First-principles data

Calculations on Ca₆F₃₆TiZr₅ (space group C2/m) with PBE0 yield a calculated band gap of 8.10 eV.
Calculations on CuLa₂RbS₆ (space group C2/m) with r2SCAN+rVV10 yield a calculated band gap of 1.40 eV.
Calculations on MgO₃V (space group Cmcm) with HSE06 yield a calculated band gap of 4.20 eV.
Calculations on CrF2 (space group Pbca) with r2SCANh yield a calculated band gap of 3.14 eV.